Relaxed structures from a DFT study of the aqueous cleavage of the Sc-N bond of Sc(OH)F(H2O)-NHSc(OH)2(H2O) (a cluster model of ScN) by H2O2 (keeping its O-O bond); 3 further explicit waters

They can include metastable forms and fragments. Learned potentials proposed many of the starting structures.

The reactants' complex (1 F, 16 H, 1 N, 10 O and 2 Sc atoms, singlet), relaxed in B3LYP-D4 in a continuum of water:
30
pbc="F F F"
O 1.079 -2.161 2.925
Sc 0.763 -0.96 1.399
O 2.403 -0.736 0.202
O 0.842 0.86 2.3
N -1.398 -0.589 0.96
Sc -1.817 0.279 -0.944
O -0.993 -1.272 -1.963
O -0.15 1.521 -1.509
F -3.625 0.127 -1.561
O 1.482 -1.091 -2.909
O 1.955 0.062 -2.179
O 0.099 2.861 0.819
O -2.367 2.2 0.072
O 0.273 -2.622 -0.069
H 1.327 -3.09 2.828
H 3.114 -0.173 0.542
H 1.613 1.076 2.844
H 0.525 -1.168 -2.605
H -1.786 -0.013 1.713
H -1.551 -1.804 -2.55
H 0.662 1.019 -1.811
H -1.867 -1.498 1.036
H 0.136 2.124 -0.777
H 2.171 -0.303 -1.234
H 0.433 2.13 1.444
H 0.513 3.692 1.093
H -3.089 2.2 0.719
H -1.577 2.617 0.51
H -0.223 -2.229 -0.849
H 1.052 -3.059 -0.445

An intermediate (1 F, 16 H, 1 N, 10 O and 2 Sc atoms, singlet), relaxed in B3LYP-D4 in a continuum of water:
30
pbc="F F F"
O -0.851 2.571 -0.216
Sc 0.76 1.833 -1.194
O 1.79 3.478 -1.471
O 2.162 0.803 -2.583
N 1.424 0.601 0.433
Sc -0.055 -0.903 1.146
O -0.211 -1.635 -0.785
O -1.65 -2.431 1.682
F 1.164 -1.851 2.319
O -1.752 0.538 1.038
O -1.023 0.493 2.316
O 2.099 -1.79 -2.093
O -0.635 0.469 -2.22
O -2.823 -0.998 3.649
H -0.817 3.402 0.278
H 1.515 4.362 -1.192
H 1.222 -1.817 -1.607
H 3.081 1.112 -2.59
H 2.292 0.119 0.181
H -0.794 -2.388 -0.955
H -2.195 -2.084 2.436
H -2.278 -2.665 0.981
H 1.657 1.169 1.255
H -2.524 -1.206 4.547
H 1.986 -2.363 -2.866
H 2.196 -0.196 -2.474
H -1.569 0.725 -2.18
H -0.563 -0.424 -1.725
H -1.44 1.416 0.594
H -2.165 -0.339 3.297

An intermediate (1 F, 16 H, 1 N, 10 O and 2 Sc atoms, singlet), relaxed in B3LYP-D4 in a continuum of water:
30
pbc="F F F"
O 2.4 0.647 -1.385
Sc 1.349 -1.07 -1.535
O 2.208 -2.235 -2.834
O -0.279 -2.448 -0.937
N -0.262 0.145 -2.336
Sc -1.452 1.11 -0.724
O -2.151 2.2 1.149
O 0.51 1.81 0.019
F -2.357 2.456 -1.815
O -2.798 -0.336 -0.445
O -1.598 -0.706 0.347
O -1.593 0.111 2.802
O 1.87 -1.43 0.579
O 1.049 0.447 2.333
H 3.256 0.666 -0.934
H 2.961 -2.032 -3.406
H -0.905 -1.828 -0.394
H -0.81 -2.823 -1.656
H 0.113 0.865 -2.961
H -2.031 1.623 1.942
H 0.706 1.482 0.929
H 1.295 1.484 -0.526
H -0.911 -0.402 -2.91
H -1.703 -0.346 1.907
H 0.141 0.283 2.695
H -2.101 -0.394 3.453
H 1.602 -2.286 0.947
H -1.717 3.042 1.36
H 1.603 -0.748 1.255
H 1.605 0.713 3.081

An intermediate (1 F, 16 H, 1 N, 10 O and 2 Sc atoms, singlet), relaxed in B3LYP-D4 in a continuum of water:
30
pbc="F F F"
O 2.049 1.175 0.821
Sc 1.573 -0.323 -0.479
O 0.753 -2.087 -1.62
O 0.444 -1.331 1.138
N -0.17 0.824 -1.179
Sc -1.766 1.389 0.216
O -3.025 2.503 1.756
O -1.748 -2.581 -0.906
F -2.889 2.367 -1.066
O -2.646 -0.424 0.312
O -1.8 -0.217 1.519
O -0.121 2.451 1.206
O 3.114 -1.81 0.345
O 2.857 0.031 -1.935
H 2.803 1.752 0.635
H 0.821 -2.035 -2.585
H -0.496 -0.927 1.306
H -2.37 -2.765 -1.625
H 0.199 1.691 -1.584
H -2.776 2.456 2.693
H -2.099 -1.751 -0.453
H 0.327 -2.291 1.084
H -0.606 0.331 -1.965
H -0.214 2.713 2.134
H 3.337 -0.6 -2.488
H 0.797 1.991 1.104
H 3.085 -2.027 1.291
H -3.273 3.427 1.596
H 4.046 -1.635 0.142
H -0.206 -2.298 -1.413

An intermediate (1 F, 16 H, 1 N, 10 O and 2 Sc atoms, singlet), relaxed in B3LYP-D4 in a continuum of water:
30
pbc="F F F"
O -0.974 2.287 -0.342
Sc 0.836 1.375 -0.596
O 2.089 2.802 -0.085
O 2.494 -0.061 -1.118
N 0.671 0.306 1.319
Sc -1.133 -0.886 1.707
O -0.68 -2.028 0.031
O -2.975 -2.264 1.828
F -0.607 -1.678 3.404
O -2.495 0.564 0.74
O -2.27 0.736 2.189
O 1.885 -2.546 -0.393
O -0.283 -0.198 -1.746
O 1.084 2.113 -2.75
H -1.013 3.159 0.075
H 2.539 3.46 -0.631
H 2.299 -2.792 0.448
H 2.332 -1.012 -0.845
H 1.5 -0.282 1.446
H -1.256 -2.762 -0.226
H -3.553 -2.142 2.599
H -3.57 -2.264 1.061
H 0.723 1.006 2.066
H 1.212 3.066 -2.883
H 0.912 -2.418 -0.183
H 3.364 0.175 -0.763
H -1.125 0.101 -2.119
H -0.508 -0.975 -1.127
H -1.926 1.316 0.309
H 0.429 1.841 -3.413

An intermediate (1 F, 16 H, 1 N, 10 O and 2 Sc atoms, singlet), relaxed in B3LYP-D4 in a continuum of water:
30
pbc="F F F"
O -2.862 -1.135 0.573
Sc -2.072 -0.641 -1.256
O -3.526 -0.845 -2.562
O -0.686 -2.149 -1.077
N -1.716 1.286 -0.275
Sc 0.163 1.237 0.859
O 1.736 0.985 2.415
O 1.18 1.441 -0.903
F 0.029 3.034 1.537
O 0.978 -0.938 0.382
O 2.148 -0.88 -0.464
O 3.835 -0.489 1.665
O -1.11 -0.041 2.115
O -0.563 0.355 -2.634
H -3.036 -2.071 0.749
H -3.503 -0.612 -3.5
H -0.214 -2.415 -1.879
H 0.304 -1.493 -0.205
H -2.497 1.506 0.348
H 2.548 0.434 2.227
H 1.61 2.267 -1.164
H -1.663 2.062 -0.94
H 3.951 -1.316 2.159
H 2.038 1.776 2.885
H 3.372 -0.746 0.832
H 2.024 0.05 -0.839
H -1.833 -0.55 1.589
H -0.684 -0.676 2.709
H -0.106 -0.231 -3.256
H 0.155 0.796 -2.09

An intermediate (1 F, 16 H, 1 N, 10 O and 2 Sc atoms, singlet), relaxed in B3LYP-D4 in a continuum of water:
30
pbc="F F F"
O -2.094 -1.724 1.307
Sc -1.843 -1.027 -0.597
O -3.674 -1.353 -1.3
O -0.19 -2.186 -0.893
N -1.223 0.912 0.213
Sc 0.69 0.977 1.272
O 2.473 0.64 2.63
O 1.757 1.621 -0.338
F 0.44 2.613 2.261
O 1.568 -1.014 0.473
O 2.679 -0.802 -0.425
O 0.721 1.35 -2.78
O -0.312 -0.45 2.6
O -1.435 -0.175 -2.635
H -2.954 -1.698 1.749
H -4.365 -1.734 -0.741
H 0.132 -2.351 -1.79
H 0.871 -1.535 -0.117
H -1.942 1.209 0.882
H 3.162 0.022 2.336
H 2.292 2.426 -0.293
H -1.215 1.633 -0.514
H 1.123 1.461 -1.869
H 2.941 1.41 2.991
H 1.42 0.956 -3.323
H 2.566 0.181 -0.589
H -1.052 -1.018 2.152
H 0.232 -1.051 3.131
H -0.616 0.398 -2.722
H -2.154 0.308 -3.069

The products' complex (1 F, 16 H, 1 N, 10 O and 2 Sc atoms, singlet), relaxed in B3LYP-D4 in a continuum of water:
30
pbc="F F F"
O -0.154 -1.588 0.604
Sc -1.037 0.006 1.88
O -1.724 0.743 -0.122
O 0.837 1.1 1.525
N -2.999 -1.223 1.799
Sc 1.478 0.057 -2.394
O 1.261 2.23 -3.034
O 2.146 0.833 -0.634
F 2.078 -0.173 -4.245
O 0.063 -1.334 -1.944
O -0.546 -0.024 -2.273
O -1.919 1.572 2.718
O -0.395 -1.012 3.461
O 3.045 -1.548 -2.002
H 0.639 -2.04 0.927
H -1.902 1.692 -0.198
H 1.374 1 0.647
H 0.8 2.403 -3.87
H -3.409 -1.356 2.727
H 0.866 2.837 -2.388
H 3.072 1.072 -0.493
H -1.248 0.464 -0.983
H -3.717 -0.778 1.223
H 3.06 -2.314 -2.599
H -0.053 -1.499 -0.412
H -2.022 1.702 3.67
H 0.816 2.046 1.73
H -0.63 -0.79 4.372
H -2.852 -2.159 1.411
H 3.073 -1.918 -1.105

The reactants' complex (1 F, 16 H, 1 N, 10 O and 2 Sc atoms, singlet), relaxed in B3LYP-D4 in a continuum of water:
30
pbc="F F F"
O -2.706 -1.861 -0.662
Sc -0.883 -1.118 -0.661
O -0.512 -2.537 -2.405
O 0.053 -2.216 0.774
N -1.254 0.559 0.732
Sc 0.257 2.111 0.771
O -0.206 2.606 -1.148
O 2.063 1.258 0.351
F -0.101 3.843 1.562
O 1.567 -1.08 2.497
O 2.799 -0.84 1.783
O -1.268 0.487 -2.201
O 0.691 1.407 2.88
O 1.214 -0.589 -1.303
H -3.076 -2.544 -1.235
H 0.214 -2.381 -3.03
H -0.471 -2.882 1.24
H 0.965 -1.552 1.802
H -1.424 0.178 1.666
H -2.203 0.648 -2.399
H 2.801 1.776 -0.003
H -2.141 0.979 0.437
H -0.89 1.374 -1.862
H -0.675 3.427 -1.352
H 2.585 -0.013 1.248
H -1.269 -2.822 -2.942
H -0.018 1.474 3.539
H 0.97 0.449 2.859
H 1.627 0.126 -0.724
H 1.29 -0.266 -2.213

A reactant or product on its own (1 F, 4 H, 4 O and 1 Sc atoms, singlet), relaxed in B3LYP-D4 in a continuum of water:
10
pbc="F F F"
O -1.468 -1.119 -0.733
O -0.299 -1.925 -1.121
Sc 0.524 -0.336 -0.175
O 1.258 0.84 -1.528
O -0.54 0.91 1.264
F 1.877 -0.987 1.016
H -1.905 -1.647 -0.038
H 2.051 1.393 -1.488
H -0.072 1.616 1.741
H -1.426 1.255 1.063
